First-principles data

BeGeAs2 (I-42d); DD-RSH-CAM with spin-orbit coupling; computed excess of the smallest direct bandgap over the fundamental bandgap at the DD-RSH-CAM level: 0.37 eV
tetragonal Sn2TiO6 (P4_2/mnm, #136); DD-RSH-CAM with spin-orbit coupling; computed excess of the smallest direct bandgap over the fundamental bandgap at the DD-RSH-CAM level: 0.00 eV
cubic ordered Cd0.75Zn0.25S (P-43m, #215); DD-RSH-CAM with spin-orbit coupling; computed excess of the smallest direct bandgap over the fundamental bandgap at the DD-RSH-CAM level: 0.00 eV
orthorhombic Au2BaSiSe4 (C222_1, #20); DD-RSH-CAM with spin-orbit coupling; computed excess of the smallest direct bandgap over the fundamental bandgap at the DD-RSH-CAM level: 0.26 eV
monoclinic ZnCu2SiTe2S2 (C2, #5); DD-RSH-CAM with spin-orbit coupling; computed excess of the smallest direct bandgap over the fundamental bandgap at the DD-RSH-CAM level: 0.01 eV
tetragonal AlGaMgTe4 (I-4, #82); DD-RSH-CAM with spin-orbit coupling; computed excess of the smallest direct bandgap over the fundamental bandgap at the DD-RSH-CAM level: 0.29 eV
rhombohedral BaHfB2O6 (R-3c, #167); DD-RSH-CAM with spin-orbit coupling; computed excess of the smallest direct bandgap over the fundamental bandgap at the DD-RSH-CAM level: 0.00 eV
CdGaON (Pca21); DD-RSH-CAM with spin-orbit coupling; computed excess of the smallest direct bandgap over the fundamental bandgap at the DD-RSH-CAM level: 0.00 eV